Crystal & Symmetry & System & Theory & Result & experiment \\
\hline
A15 Cr3Pt & - & +0.75% biaxial strain in the (111) plane & DFT-r2SCAN & density of states within about 0.2 eV of the Fermi energy 1.418 states/eV per atom; energy relative to the unstrained structure 1.078 meV atom⁻¹; mean in-plane stress (negative in compression) 1.903 GPa & - \\
L10 FeNi & P4/mmm, #123 & -1.2% uniaxial strain along [001] & r²SCAN-L & density of states within about 0.2 eV of the Fermi energy 0.604 states/eV per atom; average Fermi velocity 4.781 10⁵ m/s; spin polarisation in the vicinity of the Fermi level -51.01 %; largest local magnetic moment (spin contribution) 2.705 Bohr magnetons; energy relative to the unstrained structure 0.692 meV atom⁻¹; uniaxial normal stress (compression negative) -2.323 GPa & unstrained Fe0.5Ni0.5 (alloy, Fm-3m): ordered moment = 2.54 μB (single crystal, for Fe, 300 K, disordered, neutron scattering) \\
TiNb2Mo & Immm & - & WC & density of states within about 0.2 eV of the Fermi energy 1.230 states/eV per atom; average Fermi velocity 3.732 10⁵ m/s & - \\
V2Se3Te & R3m & - & optB88-vdW & density of states within about 0.2 eV of the Fermi energy 0.411 states/eV per atom; spin polarisation in the vicinity of the Fermi level -62.17 %; largest local magnetic moment (spin contribution) 0.968 Bohr magnetons & - \\
CaPdCu & Imma, #74 & - & HISS & density of states within about 0.2 eV of the Fermi energy 0.239 states/eV per atom & - \\
Mn2GeAl & P4/mmm, #123 & - & DFT-PBEsol & density of states within about 0.2 eV of the Fermi energy 1.050 states/eV per atom; average Fermi velocity 2.382 10⁵ m/s; spin polarisation in the vicinity of the Fermi level -81.26 %; largest local magnetic moment (spin contribution) 1.296 Bohr magnetons; magnetocrystalline anisotropy energy (positive for an easy axis) -0.043 meV atom⁻¹; magnetocrystalline anisotropy constant K (K > 0 for an easy axis) -0.568 MJ/m³ & - \\
Ti3Fe4Ga & P4/mmm, #123 & +4.5% biaxial strain in the (001) plane & SCAN & density of states within about 0.2 eV of the Fermi energy 0.459 states/eV per atom; energy relative to the unstrained structure 70.93 meV atom⁻¹; mean in-plane stress (negative in compression) 19.52 GPa & - \\
Ni2Co3Cu3Al2 & Pm, #6 & - & DFT-PBEsol & density of states within about 0.2 eV of the Fermi energy 1.164 states/eV per atom; spin polarisation in the vicinity of the Fermi level -61.34 %; largest local magnetic moment (spin contribution) 1.632 Bohr magnetons & - \\
TiRhCoTl & F-43m, #216 & - & DFT-r2SCAN & density of states within about 0.2 eV of the Fermi energy 0.403 states/eV per atom; average Fermi velocity 4.225 10⁵ m/s; spin polarisation in the vicinity of the Fermi level 57.11 %; Voigt–Reuss–Hill shear modulus 53.42 GPa; VRH-averaged elastic modulus E 144.4 GPa; C11 206.7 GPa & - \\
MgZrPdHg & F-43m, #216 & - & MS-B86bl & density of states within about 0.2 eV of the Fermi energy 0.521 states/eV per atom; average Fermi velocity 5.319 10⁵ m/s & - \\
Ru6AlSi & P4/mmm, #123 & - & r²SCAN-L & density of states within about 0.2 eV of the Fermi energy 1.673 states/eV per atom & - \\
PuGe & Pnma, #62 & +1.5% biaxial strain in the (100) plane, other dimensions held & DFT-HSE06 & density of states within about 0.2 eV of the Fermi energy 0.298 states/eV per atom; spin polarisation in the vicinity of the Fermi level 11.10 %; largest local magnetic moment (spin contribution) 5.036 Bohr magnetons & - \\